Simulation summary

- tetragonal As4 Cd1 Si2 Zn1 [No. 82]: HSE06 hybrid DFT theoretical minimum vertical gap between the valence and conduction bands 1.69 eV, theoretical energy gap including spin-orbit interaction 1.61 eV
- HfZrN2IBr [Pm]: r2SCAN meta-GGA ΔEf -1.8 eV per atom
- monoclinic Cu1 Pt2 [No. 12], (3 0 1̄) slab: r²SCAN+rVV10 work function φ 5.5 eV
- Sc6Zr2WC8 [C2/m]: r2SCAN meta-GGA calculated density 5.39 g/cc, energy relative to competing phases 56 meV per atom, E_coh 6.78 eV per atom, Fermi-level density of states 0.13 per eV per atom